Relaxed structures from a DFT study of these cases:
- a Si vacancy with added H near the interface of SiO2 on the polar faces of 4H-SiC
- a Si vacancy near the interface of SiO2 on the polar faces of 4H-SiC

They can include metastable forms and reference structures, such as a clean host or a free molecule. Learned potentials proposed many of the starting structures, and made any amorphous part.

A periodic cell (C91H9O63Si119, charge +2, net moment 1 μB), relaxed in r2SCAN:
282
Lattice="11.0972 0 0 -0.4268 11.089 0 -0.8096 0.6209 25.9901" pbc="T T T"
C 4.047 4.626 0.509
C 4.916 1.624 0.637
C 3.157 7.616 0.637
C 7.941 1.03 0.734
C 0.953 5.29 0.726
C 6.142 6.854 0.704
C 8.262 9.015 0.706
C 10.833 0.1 0.758
C 1.868 2.37 0.754
C 9.994 3.038 0.779
C 7.013 3.878 0.78
C 9.163 6.054 0.816
C 0.165 8.277 0.805
C 5.287 9.803 0.779
C 2.3 10.547 0.752
Si 3.608 2.887 1.223
Si 2.736 5.842 1.164
Si 6.575 2.163 1.342
Si 5.721 5.12 1.293
Si 4.861 8.074 1.332
Si 1.877 8.807 1.338
Si 7.015 10.31 1.262
Si 4.016 11.031 1.35
Si 1.441 0.649 1.368
Si 0.586 3.566 1.374
Si 8.718 4.304 1.385
Si -0.245 6.573 1.431
Si 7.836 7.31 1.351
Si 9.966 9.488 1.373
Si 9.614 1.352 1.486
C 2.726 5.829 3.127
C 6.569 2.137 3.235
C 3.596 2.884 3.16
C 5.705 5.099 3.198
C 7.852 7.306 3.239
C 4.856 8.059 3.22
C 1.881 8.792 3.233
C 7.01 10.298 3.191
C 4.011 11.023 3.237
C 1.445 0.655 3.256
C 9.578 1.374 3.328
C 0.595 3.595 3.26
C 8.712 4.342 3.264
C -0.246 6.558 3.29
C 9.977 9.508 3.26
Si 3.161 1.165 3.845
Si 5.284 3.373 3.833
Si 2.316 4.111 3.812
Si 7.414 5.58 3.848
Si 4.423 6.327 3.817
Si 1.472 7.058 3.844
Si 6.567 8.557 3.83
Si 6.146 0.415 3.851
Si 0.186 1.881 3.91
Si 8.273 2.618 3.881
Si 10.421 4.829 3.884
Si 9.558 7.79 3.882
Si 3.582 9.294 3.856
Si 0.595 10.014 3.871
Si 8.701 10.737 3.889
C 5.282 3.365 5.745
C 2.312 4.109 5.736
C 4.424 6.328 5.731
C 6.56 8.549 5.74
C 6.14 0.401 5.754
C 3.156 1.157 5.758
C 0.173 1.882 5.794
C 8.267 2.617 5.771
C 10.414 4.834 5.773
C 7.412 5.58 5.75
C 1.463 7.058 5.751
C 9.555 7.792 5.775
C 3.578 9.289 5.761
C 0.592 10.015 5.776
C 8.695 10.741 5.781
Si 1.454 0.654 6.392
Si 9.55 1.384 6.375
Si 6.554 2.123 6.366
Si 3.581 2.877 6.376
Si 0.61 3.612 6.375
Si 8.698 4.346 6.364
Si 5.697 5.095 6.352
Si 2.732 5.827 6.373
Si -0.246 6.563 6.363
Si 7.834 7.311 6.354
Si 4.853 8.051 6.362
Si 1.877 8.784 6.379
Si 9.981 9.517 6.388
Si 6.985 10.263 6.383
Si 4.006 11.01 6.38
C 7.826 7.316 8.249
C 1.449 0.656 8.296
C 9.546 1.383 8.262
C 6.546 2.113 8.262
C 3.576 2.869 8.291
C 0.608 3.612 8.27
C 8.696 4.344 8.257
C 5.689 5.093 8.251
C 2.724 5.824 8.285
C -0.248 6.566 8.257
C 4.849 8.047 8.274
C 1.871 8.783 8.284
C 9.978 9.522 8.29
C 6.98 10.265 8.289
C 4 11.004 8.291
Si 6.958 3.843 8.831
Si 9.127 6.096 8.819
Si 7.841 0.905 8.897
Si 4.845 1.635 8.93
Si 1.874 2.385 8.922
Si 10.001 3.099 8.854
Si 3.994 4.589 8.913
Si 1.019 5.329 8.906
Si 6.123 6.811 8.879
Si 3.146 7.549 8.909
Si 0.165 8.285 8.893
Si 8.26 9.033 8.887
Si 5.274 9.768 8.913
Si 2.297 10.506 8.911
Si -0.694 11.258 8.89
C 10.003 3.096 10.738
C 6.947 3.832 10.691
C 9.128 6.1 10.694
C 7.846 0.912 10.817
C 3.992 4.584 10.837
C 1.013 5.325 10.831
C 6.114 6.802 10.803
C 3.139 7.548 10.826
C 0.154 8.28 10.805
C 8.259 9.031 10.814
C 5.273 9.763 10.831
C 2.288 10.505 10.821
C -0.7 11.268 10.793
C 4.837 1.631 10.873
C 1.862 2.391 10.853
Si 8.675 4.344 11.132
Si 7.824 7.282 11.331
Si 1.436 0.657 11.409
Si 9.554 1.412 11.434
Si 6.564 2.145 11.431
Si 5.725 5.055 11.39
Si -0.288 6.541 11.395
Si 1.856 8.783 11.424
Si 9.983 9.543 11.36
Si 6.976 10.267 11.428
Si 3.556 2.873 11.508
Si 0.563 3.612 11.468
Si 2.724 5.822 11.458
Si 4.841 8.041 11.452
Si 3.99 10.978 11.477
C 8.667 4.345 12.875
C 10.02 9.624 13.241
C 1.444 0.669 13.307
C 5.732 5.004 13.269
C -0.318 6.504 13.317
C 8.123 7.349 13.258
C 1.821 8.783 13.345
C 7.032 10.469 13.29
C 9.579 1.434 13.424
C 6.578 2.162 13.354
C 0.52 3.625 13.443
C 2.744 5.826 13.374
C 4.783 8.006 13.352
C 3.983 10.948 13.408
C 3.517 2.869 13.512
H 5.751 8.358 13.73
Si 0.59 10.059 13.836
Si 8.331 2.778 13.877
Si 10.13 4.757 13.902
Si 4.512 6.266 13.938
Si 1.41 7.032 13.938
Si 9.765 7.936 13.864
Si 8.71 10.781 13.944
Si 6.103 0.444 13.976
Si 3.13 1.09 13.989
Si 0.202 1.883 14.014
Si 5.269 3.35 13.97
Si 7.46 5.104 13.998
Si 3.518 9.195 14.047
Si 2.206 4.18 14.087
O 7.554 6.8 14.3
C 8.663 4.193 15.216
H 1.257 7.093 15.388
O 9.819 8.05 15.487
O 5.991 0.605 15.57
O 2.886 0.787 15.608
O 5.503 3.601 15.588
O 4.8 6.143 15.558
O 8.804 10.528 15.584
O 0.442 1.684 15.685
O 1.988 4.488 15.704
O 3.308 8.94 15.666
O 0.303 10.176 15.714
Si 9.841 9.478 16.24
Si 1.468 0.576 16.338
H 8.628 4.181 16.3
Si 5.192 4.889 16.53
Si 6.225 0.93 17.125
Si 2.434 5.134 17.145
O 2.548 6.752 17.137
H 10.46 2.013 17.189
Si 3.163 8.259 17.153
O 7.47 1.941 17.307
O 3.906 4.534 17.428
O 6.324 5.267 17.604
O 4.902 1.633 17.75
O 6.119 10.569 17.747
O 4.653 8.292 17.776
O 9.596 9.151 17.765
O 10.015 1.573 17.923
O 1.214 11.496 17.908
O 2.1 9.104 18.046
Si 8.629 2.25 18.403
O 1.542 4.583 18.367
O 8.827 3.87 18.492
O 7.16 8.314 18.537
Si 5.797 9.186 18.504
O 9.195 6.598 18.603
Si 8.752 8.153 18.79
Si 1.602 10.312 19.018
Si 4.643 2.307 19.215
Si 5.987 5.125 19.23
O 3.074 2.648 19.397
Si 8.85 5.215 19.417
O 5.569 3.588 19.499
Si 1.935 3.744 19.724
H 4.951 6.064 19.655
O 8.186 1.528 19.776
O 0.25 10.075 19.84
O 7.362 5.427 20.021
O 5.231 9.596 19.954
O 2.779 10.607 20.084
O 0.577 3.026 20.235
O 9.135 8.701 20.244
O 5.144 1.186 20.255
O 9.909 4.966 20.598
Si 4.317 10.755 20.623
O 2.458 4.743 20.907
Si -0.941 9.777 20.903
Si 8.7 1.254 21.293
Si -0.478 3.681 21.301
O 9.311 11.092 21.311
O 9.52 2.59 21.713
O 1.047 6.775 21.781
O 7.402 1.001 22.238
Si 1.662 5.33 22.205
O -0.283 9.072 22.191
O 4.662 10.652 22.19
O 0.43 4.286 22.513
Si 0.163 7.661 22.814
Si 5.68 11.558 23.089
O 9.941 6.789 23.209
O 2.539 5.578 23.534
O 5.202 1.577 23.803
O 8.811 4.45 24.096
O 1.102 7.912 24.11
O 4.065 3.7 24.209
O 9.729 2.012 24.302
O 5.089 5.978 24.326
O 3.917 8.163 24.275
O 6.653 8.259 24.276
O 2.378 10.103 24.328
O 8.717 10.345 24.335
O 6.19 10.693 24.337
O -0.01 11.242 24.326
O 2.611 1.57 24.358
Si 9.563 5.867 24.477
Si 3.677 5.181 24.618
Si 4.059 2.202 24.736
Si 5.31 7.508 24.824
Si 2.428 8.552 24.781
Si 7.316 9.663 24.844
Si 1.489 11.308 24.896
Si 9.62 11.613 24.881
Si 8.774 3.11 25.039
O 7.415 2.14 25.327
O -0.12 5.65 25.289
O 8.519 6.754 25.357
H 0.976 3.002 25.648
H 6.236 4.489 25.675
H -0.665 8.852 25.699
H 4.444 10.431 25.676

A periodic cell (C91H9O63Si119, net moment 1 μB), relaxed in r2SCAN:
282
Lattice="11.0972 0 0 -0.4268 11.089 0 -0.8096 0.6209 25.9901" pbc="T T T"
C 4.047 4.625 0.51
C 4.918 1.623 0.638
C 3.156 7.615 0.639
C 7.942 1.031 0.737
C 0.953 5.29 0.73
C 6.141 6.853 0.706
C 8.26 9.016 0.706
C 10.834 0.1 0.76
C 1.868 2.37 0.755
C 9.995 3.039 0.781
C 7.014 3.879 0.781
C 9.164 6.055 0.817
C 0.165 8.277 0.805
C 5.287 9.803 0.78
C 2.301 10.548 0.755
Si 3.609 2.886 1.231
Si 2.736 5.842 1.175
Si 6.577 2.164 1.35
Si 5.721 5.12 1.301
Si 4.861 8.075 1.34
Si 1.877 8.807 1.346
Si 7.015 10.31 1.272
Si 1.442 0.649 1.377
Si 0.587 3.566 1.383
Si 8.718 4.305 1.392
Si -0.245 6.573 1.438
Si 7.836 7.31 1.357
Si 9.966 9.488 1.38
Si 4.017 11.031 1.358
Si 9.615 1.353 1.493
C 2.727 5.829 3.128
C 6.57 2.138 3.236
C 3.597 2.884 3.16
C 5.705 5.099 3.199
C 7.853 7.306 3.238
C 4.856 8.059 3.221
C 1.882 8.792 3.234
C 7.011 10.299 3.192
C 4.012 11.023 3.237
C 1.446 0.655 3.257
C 9.579 1.375 3.328
C 0.595 3.595 3.261
C 8.713 4.343 3.264
C -0.246 6.558 3.29
C 9.977 9.508 3.26
Si 5.285 3.373 3.844
Si 2.316 4.111 3.823
Si 4.424 6.328 3.828
Si 6.568 8.558 3.842
Si 6.147 0.415 3.862
Si 3.162 1.165 3.856
Si 0.187 1.882 3.92
Si 8.274 2.619 3.891
Si 10.421 4.83 3.894
Si 7.415 5.581 3.859
Si 1.472 7.058 3.854
Si 9.558 7.791 3.892
Si 3.583 9.294 3.867
Si 0.595 10.014 3.881
Si 8.702 10.738 3.9
C 5.283 3.366 5.744
C 2.313 4.109 5.736
C 4.424 6.328 5.732
C 6.561 8.55 5.74
C 6.141 0.402 5.754
C 3.157 1.157 5.759
C 0.174 1.883 5.794
C 8.268 2.618 5.771
C 10.415 4.834 5.773
C 7.413 5.581 5.75
C 1.464 7.058 5.751
C 9.556 7.792 5.774
C 3.579 9.289 5.762
C 0.593 10.016 5.775
C 8.696 10.742 5.78
Si 1.455 0.654 6.404
Si 9.551 1.383 6.39
Si 6.555 2.123 6.381
Si 3.583 2.877 6.39
Si 0.61 3.612 6.388
Si 8.698 4.347 6.379
Si 5.699 5.095 6.367
Si 2.733 5.827 6.387
Si -0.247 6.563 6.379
Si 7.835 7.313 6.372
Si 4.855 8.052 6.379
Si 1.878 8.784 6.392
Si 9.981 9.517 6.402
Si 6.986 10.263 6.399
Si 4.009 11.01 6.395
C 7.827 7.319 8.248
C 1.45 0.655 8.294
C 9.547 1.383 8.26
C 6.547 2.114 8.26
C 3.577 2.869 8.291
C 0.608 3.612 8.27
C 8.697 4.346 8.255
C 5.691 5.095 8.25
C 2.724 5.823 8.284
C -0.248 6.566 8.256
C 4.851 8.048 8.274
C 1.871 8.783 8.282
C 9.978 9.522 8.286
C 6.982 10.267 8.285
C 4.002 11.003 8.292
Si 6.961 3.844 8.845
Si 9.124 6.101 8.845
Si 7.841 0.904 8.92
Si 4.849 1.635 8.944
Si 1.874 2.384 8.934
Si 9.999 3.099 8.869
Si 3.998 4.59 8.927
Si 1.017 5.33 8.921
Si 6.128 6.813 8.901
Si 3.148 7.549 8.92
Si 0.163 8.284 8.907
Si 8.259 9.036 8.913
Si 5.281 9.769 8.936
Si 2.299 10.506 8.922
Si -0.696 11.256 8.903
C 10.002 3.096 10.739
C 6.949 3.833 10.694
C 9.113 6.112 10.697
C 7.843 0.904 10.808
C 3.995 4.582 10.837
C 1.01 5.324 10.832
C 6.113 6.804 10.801
C 3.137 7.545 10.821
C 0.152 8.277 10.803
C 8.257 9.038 10.803
C 5.278 9.762 10.835
C 2.289 10.503 10.818
C -0.7 11.265 10.791
C 4.841 1.629 10.871
C 1.864 2.388 10.852
Si 8.677 4.358 11.147
Si 1.432 0.652 11.414
Si 9.543 1.407 11.447
Si 6.577 2.14 11.444
Si 5.734 5.061 11.407
Si -0.303 6.538 11.417
Si 7.813 7.307 11.411
Si 1.852 8.777 11.427
Si 9.969 9.537 11.373
Si 3.562 2.87 11.514
Si 0.56 3.609 11.475
Si 2.723 5.82 11.465
Si 4.845 8.04 11.462
Si 6.986 10.262 11.517
Si 3.998 10.971 11.485
C 8.672 4.351 12.882
C 10.008 9.604 13.237
C 1.445 0.658 13.306
C 5.743 4.999 13.276
C -0.308 6.507 13.332
C 8.01 7.46 13.263
C 4.774 7.993 13.35
C 1.822 8.778 13.34
C 7.004 10.35 13.332
C 9.579 1.423 13.415
C 6.58 2.161 13.355
C 0.529 3.616 13.441
C 2.75 5.82 13.371
C 3.992 10.945 13.402
C 3.526 2.862 13.506
H 5.752 8.371 13.683
Si 9.668 7.897 13.834
Si 0.569 10.038 13.811
Si 6.171 0.396 13.938
Si 8.337 2.78 13.867
Si 10.135 4.758 13.902
Si 4.526 6.262 13.927
Si 1.401 7.024 13.926
Si 8.638 10.751 13.907
Si 3.141 1.079 13.976
Si 0.186 1.87 13.997
Si 5.291 3.346 13.956
Si 7.503 5.158 14.022
Si 3.527 9.191 14.027
Si 2.216 4.172 14.071
O 7.476 6.775 14.367
C 8.681 4.156 15.215
H 1.281 7.095 15.381
O 5.989 0.62 15.545
O 9.798 8.04 15.471
O 2.885 0.789 15.602
O 5.485 3.584 15.591
O 4.754 6.128 15.563
O 8.82 10.562 15.575
O 0.425 1.668 15.681
O 2.008 4.475 15.702
O 3.31 8.945 15.66
O 0.311 10.159 15.706
Si 9.825 9.473 16.191
Si 1.46 0.557 16.306
H 8.67 4.121 16.297
Si 5.186 4.88 16.511
Si 6.211 0.938 17.085
H 10.387 1.897 17.085
Si 2.446 5.131 17.129
Si 3.166 8.255 17.13
O 2.55 6.749 17.156
O 7.444 1.958 17.319
O 3.914 4.532 17.449
O 6.32 5.264 17.593
O 4.89 1.632 17.742
O 9.606 9.155 17.738
O 6.107 10.588 17.744
O 4.652 8.293 17.776
O 10.004 1.576 17.913
O 1.211 11.489 17.888
O 2.11 9.095 18.047
Si 8.622 2.253 18.386
O 1.547 4.587 18.361
O 8.822 3.869 18.512
O 7.164 8.329 18.527
Si 5.798 9.196 18.48
O 9.193 6.604 18.603
Si 8.76 8.168 18.751
Si 1.609 10.315 18.989
Si 4.643 2.311 19.198
Si 5.976 5.129 19.207
O 3.072 2.645 19.41
Si 8.835 5.224 19.411
O 5.564 3.593 19.504
H 4.942 6.066 19.643
Si 1.935 3.748 19.709
O 8.196 1.533 19.774
O 0.268 10.083 19.843
O 5.243 9.602 19.944
O 7.346 5.438 20.013
O 2.785 10.617 20.066
O 0.572 3.04 20.23
O 9.143 8.71 20.217
O 5.149 1.197 20.251
O 9.888 4.978 20.607
Si 4.323 10.762 20.597
O 2.454 4.741 20.907
Si -0.936 9.779 20.881
Si 8.707 1.256 21.282
Si -0.487 3.691 21.29
O 9.317 11.092 21.31
O 9.525 2.59 21.718
O 1.05 6.777 21.782
O 7.409 1.003 22.236
Si 1.66 5.327 22.2
O -0.292 9.069 22.18
O 4.662 10.659 22.173
O 0.421 4.293 22.509
Si 0.161 7.664 22.808
Si 5.68 11.559 23.075
O 9.942 6.79 23.212
O 2.535 5.57 23.534
O 5.203 1.574 23.801
O 8.814 4.45 24.098
O 1.101 7.919 24.104
O 4.068 3.699 24.213
O 9.733 2.014 24.308
O 5.084 5.98 24.324
O 3.915 8.163 24.277
O 6.65 8.259 24.279
O 2.378 10.104 24.332
O 8.715 10.348 24.337
O 6.188 10.69 24.323
O -0.009 11.242 24.329
O 2.614 1.569 24.36
Si 9.566 5.867 24.479
Si 3.674 5.179 24.622
Si 4.064 2.2 24.74
Si 5.307 7.508 24.83
Si 2.426 8.553 24.786
Si 7.312 9.667 24.846
Si 1.49 11.309 24.903
Si 9.621 11.614 24.887
Si 8.777 3.111 25.045
O 7.417 2.141 25.326
O -0.117 5.655 25.29
O 8.518 6.752 25.356
H 0.975 3.002 25.65
H 6.236 4.489 25.676
H -0.665 8.852 25.701
H 4.446 10.432 25.677

A periodic cell (C91H9O63Si119, charge +3), relaxed in r2SCAN:
282
Lattice="11.0972 0 0 -0.4268 11.089 0 -0.8096 0.6209 25.9901" pbc="T T T"
C 4.043 4.626 0.503
C 4.915 1.624 0.631
C 3.159 7.618 0.629
C 10.836 0.1 0.75
C 7.945 1.033 0.716
C 1.867 2.374 0.746
C 0.943 5.281 0.703
C 6.147 6.853 0.698
C 8.266 9.018 0.698
C 2.302 10.551 0.743
C 9.992 3.035 0.769
C 7.009 3.876 0.771
C 9.173 6.045 0.789
C 0.171 8.279 0.795
C 5.288 9.805 0.77
Si 3.606 2.891 1.223
Si 2.739 5.855 1.167
Si 6.566 2.165 1.342
Si 5.716 5.124 1.294
Si 4.86 8.08 1.331
Si 1.883 8.817 1.338
Si 7.01 10.314 1.259
Si 4.013 11.036 1.348
Si 1.44 0.652 1.367
Si 0.577 3.561 1.378
Si 8.713 4.298 1.384
Si -0.244 6.594 1.439
Si 7.83 7.327 1.354
Si 9.964 9.496 1.373
Si 9.614 1.353 1.487
C 2.724 5.83 3.122
C 6.572 2.135 3.228
C 3.597 2.884 3.155
C 5.705 5.098 3.193
C 7.858 7.304 3.231
C 4.857 8.059 3.215
C 1.883 8.794 3.228
C 7.014 10.298 3.183
C 4.014 11.022 3.232
C 1.447 0.656 3.25
C 9.579 1.375 3.323
C 0.594 3.596 3.255
C 8.712 4.343 3.256
C -0.245 6.558 3.283
C 9.981 9.509 3.255
Si 3.161 1.167 3.849
Si 5.282 3.374 3.838
Si 2.315 4.113 3.817
Si 4.423 6.33 3.823
Si 6.565 8.562 3.836
Si 6.144 0.416 3.857
Si 0.187 1.882 3.915
Si 8.273 2.619 3.886
Si 10.419 4.83 3.889
Si 7.412 5.581 3.855
Si 1.475 7.065 3.852
Si 9.556 7.798 3.891
Si 3.583 9.298 3.863
Si 0.597 10.019 3.877
Si 8.701 10.741 3.894
C 5.283 3.366 5.74
C 2.313 4.11 5.732
C 7.413 5.582 5.747
C 4.423 6.328 5.728
C 1.462 7.06 5.749
C 6.561 8.55 5.735
C 6.141 0.402 5.75
C 3.158 1.158 5.755
C 0.174 1.884 5.791
C 8.268 2.619 5.768
C 10.414 4.836 5.77
C 9.556 7.794 5.773
C 3.579 9.289 5.759
C 0.594 10.018 5.773
C 8.697 10.742 5.776
Si 1.457 0.655 6.4
Si 9.554 1.384 6.382
Si 6.557 2.122 6.374
Si 3.583 2.876 6.384
Si 0.611 3.612 6.383
Si 8.7 4.346 6.373
Si 5.699 5.094 6.361
Si 2.732 5.826 6.382
Si -0.246 6.562 6.375
Si 7.836 7.311 6.364
Si 4.855 8.05 6.372
Si 1.878 8.784 6.388
Si 9.984 9.519 6.396
Si 6.988 10.263 6.39
Si 4.009 11.01 6.389
C 5.689 5.095 8.249
C 7.826 7.319 8.248
C 1.451 0.658 8.294
C 9.547 1.385 8.258
C 6.545 2.114 8.26
C 3.577 2.87 8.289
C 0.608 3.614 8.269
C 8.696 4.347 8.255
C 2.723 5.825 8.283
C -0.249 6.568 8.258
C 4.849 8.048 8.273
C 1.871 8.784 8.282
C 9.98 9.524 8.285
C 6.981 10.266 8.284
C 4.001 11.005 8.29
Si 6.96 3.844 8.838
Si 9.126 6.099 8.832
Si 7.844 0.905 8.903
Si 4.846 1.636 8.938
Si 1.875 2.387 8.93
Si 10.002 3.101 8.862
Si 3.995 4.59 8.922
Si 1.018 5.33 8.916
Si 6.125 6.812 8.89
Si 3.146 7.549 8.917
Si 0.165 8.286 8.902
Si 8.263 9.037 8.894
Si 5.277 9.769 8.922
Si 2.299 10.507 8.919
Si -0.692 11.26 8.897
C 10.002 3.1 10.738
C 6.946 3.832 10.692
C 9.119 6.109 10.7
C 7.847 0.916 10.812
C 3.991 4.585 10.837
C 1.009 5.328 10.832
C 6.113 6.805 10.804
C 3.137 7.548 10.825
C 0.153 8.282 10.804
C 8.263 9.039 10.802
C 5.276 9.763 10.831
C 2.289 10.506 10.82
C -0.698 11.272 10.79
C 4.837 1.63 10.873
C 1.862 2.393 10.853
Si 8.673 4.349 11.141
Si 1.436 0.659 11.415
Si 9.554 1.415 11.442
Si 6.565 2.142 11.437
Si 5.725 5.056 11.399
Si -0.295 6.545 11.407
Si 7.817 7.301 11.352
Si 1.854 8.783 11.431
Si 9.983 9.547 11.366
Si 6.981 10.264 11.447
Si 3.557 2.874 11.516
Si 0.561 3.615 11.476
Si 2.721 5.823 11.466
Si 4.839 8.041 11.459
Si 3.992 10.976 11.483
C 8.665 4.348 12.88
C 10.025 9.626 13.239
C 1.448 0.668 13.307
C 5.733 4.996 13.273
C -0.327 6.512 13.323
C 8.078 7.415 13.274
C 1.819 8.781 13.345
C 7.04 10.43 13.292
C 9.581 1.435 13.418
C 6.585 2.152 13.352
C 0.519 3.627 13.443
C 2.74 5.824 13.375
C 4.778 7.997 13.353
C 3.986 10.941 13.407
C 3.519 2.866 13.511
H 5.747 8.358 13.722
Si 0.589 10.059 13.841
Si 8.334 2.779 13.881
Si 10.127 4.761 13.907
Si 4.509 6.26 13.942
Si 1.402 7.032 13.941
Si 9.741 7.943 13.867
Si 8.702 10.773 13.938
Si 6.119 0.411 13.975
Si 3.136 1.087 13.989
Si 0.203 1.882 14.014
Si 5.272 3.34 13.975
Si 7.465 5.117 14.007
Si 3.517 9.188 14.049
Si 2.205 4.178 14.09
O 7.531 6.801 14.303
C 8.662 4.188 15.22
H 1.256 7.092 15.392
O 9.816 8.057 15.49
O 5.995 0.604 15.565
O 2.891 0.786 15.607
O 5.502 3.592 15.591
O 4.791 6.133 15.56
O 8.812 10.544 15.581
O 0.445 1.685 15.683
O 1.989 4.484 15.705
O 3.306 8.936 15.666
O 0.308 10.178 15.709
Si 9.838 9.486 16.239
Si 1.471 0.576 16.334
H 8.633 4.173 16.303
Si 5.19 4.881 16.533
Si 6.228 0.928 17.121
Si 2.434 5.13 17.147
O 2.547 6.747 17.141
H 10.467 2.01 17.193
Si 3.162 8.254 17.153
O 7.473 1.94 17.302
O 3.905 4.525 17.433
O 6.323 5.262 17.604
O 4.907 1.633 17.75
O 6.119 10.568 17.748
O 4.651 8.29 17.777
O 9.597 9.161 17.765
O 10.02 1.575 17.929
O 1.216 11.498 17.905
O 2.098 9.102 18.044
Si 8.631 2.253 18.395
O 1.542 4.577 18.37
O 8.829 3.872 18.488
O 7.161 8.312 18.535
Si 5.798 9.183 18.5
O 9.2 6.603 18.601
Si 8.753 8.157 18.783
Si 1.603 10.313 19.01
Si 4.649 2.306 19.214
Si 5.988 5.125 19.23
O 3.078 2.642 19.404
Si 8.85 5.219 19.408
O 5.571 3.588 19.506
Si 1.939 3.736 19.722
H 4.952 6.063 19.657
O 8.183 1.536 19.773
O 0.252 10.082 19.838
O 7.365 5.429 20.02
O 5.237 9.593 19.954
O 2.779 10.605 20.081
O 0.581 3.022 20.244
O 9.136 8.704 20.242
O 5.148 1.185 20.258
O 9.908 4.97 20.595
Si 4.317 10.753 20.61
O 2.458 4.737 20.911
Si -0.944 9.786 20.889
Si 8.7 1.26 21.283
Si -0.482 3.683 21.293
O 9.31 11.097 21.314
O 9.518 2.595 21.72
O 1.054 6.782 21.776
O 7.407 1.004 22.243
Si 1.656 5.33 22.194
O -0.284 9.085 22.187
O 4.656 10.65 22.185
O 0.416 4.299 22.516
Si 0.166 7.675 22.794
Si 5.679 11.553 23.071
O 9.941 6.799 23.197
O 2.526 5.578 23.537
O 5.21 1.567 23.812
O 8.804 4.454 24.095
O 1.099 7.921 24.103
O 4.074 3.701 24.208
O 9.727 2.009 24.3
O 5.09 5.976 24.324
O 3.923 8.166 24.271
O 6.67 8.244 24.282
O 2.39 10.109 24.327
O 8.723 10.338 24.333
O 6.188 10.683 24.325
O -0.007 11.238 24.32
O 2.607 1.579 24.355
Si 9.563 5.867 24.444
Si 3.675 5.182 24.602
Si 4.061 2.201 24.723
Si 5.313 7.506 24.812
Si 2.43 8.555 24.763
Si 7.316 9.664 24.828
Si 1.493 11.311 24.882
Si 9.624 11.608 24.867
Si 8.773 3.107 25.026
O 7.412 2.136 25.324
O -0.129 5.686 25.291
O 8.539 6.758 25.36
H 0.975 3.006 25.64
H 6.232 4.483 25.666
H -0.658 8.85 25.69
H 4.447 10.432 25.666
